Within rev-vdW-DF2, CHCHCHC on the (111) surface of copper (remark: this method missed its lab check) is found to have a formation energy (reference species: CH$_4$(g), H$_2$(g)) of 6.36 eV. the reaction Al(CH3CH(CH2)CH3)(Cp)* → Al(Cp)* + CH3CH(CH2)CH3* on Al-terminated θ-CuAl2(001) was studied in harmonic transition-state theory on RPBE//rev-vdW-DF2 (remark: a bond is so stretched that an adsorbate may be little more than its pieces; the path may not begin at the reactant's pose), where its log10 of the rate constant of the forward reaction in s⁻¹ at 200 °C equals 10.4, its log10 of the rate constant of the forward reaction in s⁻¹ at 300 °C equals 11.0 and its log10 of the rate constant of the forward reaction in s⁻¹ at 400 °C equals 11.5.